formula, space group, system, functional, remark, magnetization M [μB per atom]
TaFeNi2, #123, -, MS1, -, 0.23
Rh2Ni3, #139, -, r2SCAN+SOC, -, 0.85
PbRuO3, #62, at 6 GPa, PBEsol, "doubtful: the cells may differ in a second way, such as a distortion that only some of them made, so their differences needn't come from the stated change", 0.11
BaRhSbO6, #163, -, vdW-DF-C09, -, 0.22
NdOI, P4/nmm, -, HSE06+D3(BJ), -, 1.00
TiMoCo3Pt3, #115, -0.75% biaxial strain in the (001) plane, r²SCAN, -, 0.48
TiFe4In, #216, -, PBEsol, doubtful, 0.99
FeNi5, #189, -, MS-B86bl, -, 1.04
K2NiF4-type Sr2VO4, -, -, HSE06, -, 0.14
Li3NpSe4, Fmmm, -, HISS, -, 0.25
Zr3Co3Zn2Hg, #38, Amm2 order with 33% unlike pairs, r²SCAN, -, 0.14
C12H10CuN12, P-1, "+1.5% biaxial strain in the (001) plane, other dimensions held", rVV10, -, 0.03